Formula  Case  Method  EA [eV]
In5GaTe3Se3  free-standing 2D crystal  r2SCAN  4.02